Simulation summary

crystal, symmetry, case, method, remark, result
WCoGe, Pnma, -, PET-OMat-S (machine-learned potential), -, lowest optical phonon at the zone centre (negative if imaginary) 77.06 cm⁻¹
CaPdPtGe2, I-4m2, -, MACE-MPA-0 (machine-learned potential), -, volume 19.1 Å³/atom
TiPdGe, P-62m, -, HSE, -, computed band gap 0.00 eV
Sr3V2O8, C2, +1.6% biaxial strain in the (001) plane, GGA-PBEsol, -, lattice constant a 9.835 Å; lattice constant b 5.666 Å; lattice constant c 7.376 Å; density 4.441 g/cm³; mean distance to the nearest neighbour 1.882 Å; shortest distance from V to its first shell of neighbours 1.694 Å
AgScF4, P4/mmm, -, r²SCAN, -, computed smallest direct gap 3.140 eV
YFe2Ge2, I4/mmm, +1.5% biaxial strain in the (001) plane, GGA-PBEsol, doubtful, spin polarisation near the Fermi level -22.41 %
In3AlSb4, Pc, -, r²SCAN, -, energy relative to the I-42m order 3.409 meV/atom
Rb2CaSe2O8, R-3m, -, r²SCAN, doubtful, hole mass (harmonic mean over directions) 4.918 m_e
Li5PTe, P4/mmm, -, OFR2, doubtful, hole mass (harmonic mean over directions) 0.510 m_e
Fe3Co4Ge, P4/mmm, -, GGA-PBEsol, -, lattice constant a 3.968 Å; lattice constant c 5.646 Å; density 8.889 g/cm³; mean distance to the nearest neighbour 2.432 Å
Ba2PtCuSb2, P-6m2, -, GGA-PBEsol, -, lowest optical phonon at the zone centre (negative if imaginary) 38.86 cm⁻¹
PdGa, Pnma, -, LDA, -, density of states within about 0.4 eV of the Fermi level 0.348 states/eV per atom
Na3ClI2, Imm2, -, GGA-PBEsol, doubtful, hole mass (harmonic mean over directions) 1.719 m_e
RuGe4, P3121, -, optB88-vdW, "doubtful: the average over energy may be far from the value at the Fermi level itself, and can even change the other way", density of states within about 0.4 eV of the Fermi level 0.432 states/eV per atom
CdZn3SSe3, Cm, -, GLLB-SC, -, mean electron effective mass 0.13 m_e
YBO2Se, Cmc21, -, GGA-PBEsol, -, lowest optical phonon at the zone centre (negative if imaginary) 76.10 cm⁻¹
ZrCoGe, Pnma, -2% uniaxial strain along [010], r²SCAN, -, volume 15.2 Å³/atom
CsLiZnTe2, I-4m2, -, LDA, -, elastic Debye temperature 201.3 K
CaPb2Te3, Immm, -, WC, -, mean electron effective mass 0.16 m_e
In2AlB2N5, Cm, -, GGA-PBEsol, -, hole mass (harmonic mean over directions) 1.070 m_e
Na2O (sodium oxide), P63mc, -, PBEsol+D3(BJ), doubtful: it includes the strain energy of another functional's geometry, energy relative to the R-3m structure -20.94 meV/atom
Ta2SnS4Se2, P3m1, +1.2% biaxial strain in the (0001) plane, r²SCAN+D3(BJ), -, strain normal to the (0001) plane -0.286 %
Cd2OSe, P4/nmm, -, MS1, -, density of states within about 0.2 eV of the Fermi level 0.173 states/eV per atom
CaRu2BSi2, P4/mmm, -, HSE, -, density of states within about 0.2 eV of the Fermi level 0.253 states/eV per atom